Ta$_{2}$AlC MAX phase in P6$_{3}$/mmc, no. 194 by SCAN (remark: the same as without the splitting, since it is a metal in SCAN) → highest phonon at Γ with LO-TO splitting 672 cm⁻¹
NaCl-type YbS by OFR2 (remark: the same as without the splitting, since it is a metal in OFR2) → highest phonon at Γ with LO-TO splitting 237 cm⁻¹; vs observed: zone-centre LO phonon 276 cm⁻¹ (77 K, IR)
rutile ZnF2 in P42/mnm by HSE06+D3 → highest phonon at Γ with LO-TO splitting 527 cm⁻¹
wolframite-type MgWO4 in P2/c by BLYP → highest phonon at Γ with LO-TO splitting 866 cm⁻¹
rutile-type RuO$_{2}$ by HSEsol → highest phonon at Γ with LO-TO splitting 810 cm⁻¹
WOCl4 in I4 by r²SCAN+rVV10, harmonic → highest phonon at Γ with LO-TO splitting 918 cm⁻¹
cubic CrN by vdW-DF-cx (remark: the same as without the splitting, since it is a metal in vdW-DF-cx) → highest phonon at Γ with LO-TO splitting 552 cm⁻¹
cubic SrCl$_{2}$ by HSE06 hybrid DFT → highest phonon at Γ with LO-TO splitting 224 cm⁻¹, LO phonon at Γ 224 cm⁻¹; vs observed: zone-centre LO phonon 243 cm⁻¹ (fluorite)
zinc-blende CdTe by DFT-LDA → highest phonon at Γ with LO-TO splitting 167 cm⁻¹, LO phonon at Γ 167 cm⁻¹; vs observed: zone-centre LO phonon 171 cm⁻¹ (bulk, unstrained, Raman)
rock-salt KI by revPBE → highest phonon at Γ with LO-TO splitting 118 cm⁻¹, LO phonon at Γ 118 cm⁻¹; vs observed: zone-centre LO phonon 139 cm⁻¹ (cubic)
C1 Ge1 V2 in P6$_{3}$/mmc, no. 194 by optB88-vdW (remark: the same as without the splitting, since it is a metal in optB88-vdW) → highest phonon at Γ with LO-TO splitting 664 cm⁻¹
zinc-blende GaSb in F-43m, no. 216 by r²SCAN+rVV10, harmonic → highest phonon at Γ with LO-TO splitting 235 cm⁻¹, TO phonon at Γ 227 cm⁻¹; vs observed: zone-centre LO phonon 232.6 cm⁻¹ (cubic, 298 K, Raman scattering), zone-centre TO phonon 231 cm⁻¹ (zincblende, 4 K)
LiNiPO4 in Pnma by r²SCAN+D4 (remark: with HSE06's ε∞) → highest phonon at Γ with LO-TO splitting 1184 cm⁻¹
covellite CuS by RPBE (remark: the same as without the splitting, since it is a metal in RPBE) → highest phonon at Γ with LO-TO splitting 418 cm⁻¹
cryolite-type K$_{3}$YF$_{6}$ in P2$_{1}$/c, no. 14 by r²SCAN0 → highest phonon at Γ with LO-TO splitting 480 cm⁻¹
xenotime HoPO$_{4}$ by HSEsol → highest phonon at Γ with LO-TO splitting 1222 cm⁻¹
delafossite CuCrO$_{2}$ by PBE0 → highest phonon at Γ with LO-TO splitting 780 cm⁻¹
orthorhombic Sb$_{2}$Se$_{3}$ in Pnma, no. 62 by r2SCAN meta-GGA → highest phonon at Γ with LO-TO splitting 234 cm⁻¹
Cd1 P2 Si1 in I-42d, no. 122 by r2SCAN meta-GGA → highest phonon at Γ with LO-TO splitting 503 cm⁻¹
Al14 Ca12 O33 in I-4, no. 82 by HSEsol → highest phonon at Γ with LO-TO splitting 948 cm⁻¹
NaNO2 in Imm2 by r²SCAN, harmonic → highest phonon at Γ with LO-TO splitting 1385 cm⁻¹
Mn2 O4 Zn1 in I4$_{1}$/amd, no. 141 by HSEsol → highest phonon at Γ with LO-TO splitting 755 cm⁻¹
zinc-blende ZnTe by r2SCAN meta-GGA → highest phonon at Γ with LO-TO splitting 203 cm⁻¹, LO phonon at Γ 203 cm⁻¹; vs observed: zone-centre LO phonon 25.5 meV (300 K)
tetragonal BiOI in P4/nmm by r²SCAN+D4 → highest phonon at Γ with LO-TO splitting 496 cm⁻¹
Pt1 Se2 in P-3m1, no. 164 by rVV10 (remark: the same as without the splitting, since it is a metal in rVV10) → highest phonon at Γ with LO-TO splitting 205 cm⁻¹
Ba3 O8 V2 in R-3m, no. 166 by RPBE → highest phonon at Γ with LO-TO splitting 888 cm⁻¹
double perovskite Ba$_{2}$MgWO$_{6}$ by HSEsol → highest phonon at Γ with LO-TO splitting 850 cm⁻¹
rock-salt NbC in Fm-3m by HSE06+D3 (remark: the same as without the splitting, since it is a metal in HSE06+D3) → highest phonon at Γ with LO-TO splitting 580 cm⁻¹
B1 CaS by r²SCANh → highest phonon at Γ with LO-TO splitting 354 cm⁻¹, LO phonon at Γ 354 cm⁻¹; vs observed: zone-centre LO phonon 342 cm⁻¹
cubic SrF$_{2}$ by r²SCAN+D3 → highest phonon at Γ with LO-TO splitting 392 cm⁻¹, LO phonon at Γ 392 cm⁻¹; vs observed: zone-centre LO phonon 366 cm⁻¹ (fluorite)
O4 V1 Yb1 in I4$_{1}$/amd, no. 141 by PBE+U (remark: the same as without the splitting, since it is a metal in PBE+U) → highest phonon at Γ with LO-TO splitting 866 cm⁻¹
F6 Li2 Zr1 in P-31m, no. 162 by r²SCAN+D3 → highest phonon at Γ with LO-TO splitting 642 cm⁻¹